Calculated properties

the CH3CH2OH* → CH3CH2O* + H* step on an Ir(111) slab with 2.5 Me-amd per nm² already adsorbed (1.61 nm² cell, Me-amd: N,N'-dimethylacetamidinate) was studied in RPBE//rev-vdW-DF2, where its activation energy from the adsorbed reactant equals 0.88 eV and its E_a,rev (from separately adsorbed products) equals 0.38 eV.

Within rev-vdW-DF2, the reaction N2H4* → NH2NH* + H* on Ru(10-15) precovered with 1.2 dmbd per nm² (1.69 nm² cell, dmbd: 2,3-dimethylbutadiene) (remark: this method missed its lab check on clean surfaces' barriers) is found to have an activation energy from the adsorbed reactant of 0.62 eV and an E_a,rev (from separately adsorbed products) of 1.17 eV.

Within RPBE//rev-vdW-DF2, the reaction SiH2F2* → SiH2F* + F* on Ni/Si-terminated NiSi(010) (axes b < a < c) is found to have an activation energy from the adsorbed reactant of 0.85 eV and a transition-state energy relative to the gas-phase reactant of 0.64 eV.

Within RPBE//rev-vdW-DF2, the reaction Rh(Me-amd)(CO)2* → Rh(CO)2* + Me-amd* on Rh(111) precovered with 15.9 Zn per nm² (1.57 nm² cell, Me-amd: N,N'-dimethylacetamidinate) (remark: the saddle is mainly another motion than the bond's breaking; the reactant is unbound in this method, so this means little) is found to have an activation energy from the adsorbed reactant of 0.19 eV.

the elementary step HCHO* → CH2* + O* on I-covered Mo(110) with 6.2 preadsorbed I atoms per nm² (1.12 nm² cell) was studied in RPBE//rev-vdW-DF2, where its activation energy from the adsorbed reactant equals 0.43 eV, its E_a,rev (from separately adsorbed products) equals 2.16 eV and its transition-state energy relative to that on the clean surface, both referenced to the gas phase equals 1.26 eV.

Within RPBE//rev-vdW-DF2, AlClF2* → AlF2* + Cl* on the Al-terminated NiAl(100) surface is found to have an activation energy from the adsorbed reactant of 0.28 eV and a transition-state energy relative to the gas-phase reactant of -1.76 eV.

Within optB88-vdW//rev-vdW-DF2, the reaction Ru(acac)(CO)2* → Ru(acac)(CO)* + CO* on Al/Ru-terminated RuAl(110) (acac: acetylacetonate) (remark: the same calculation in rev-vdW-DF2 missed its lab check) is found to have an activation energy from the adsorbed reactant of 0.59 eV.

Within optB88-vdW//rev-vdW-DF2, acac loss from adsorbed SiCl2OC(CH3)(CHC(CH3)(O)), giving acac* + SiCl2*, on Co/Si-terminated CoSi2(110) (acac: acetylacetonate) (remark: the same calculation in rev-vdW-DF2 missed its lab check) is found to have an activation energy from the adsorbed reactant of 0.46 eV.